Simulation summary

* gaseous [InH3]2, name: indium trihydride dimer: ωB97X-D3(BJ) In-In distance 2.865 Å, shortest In-H distance 1.702 Å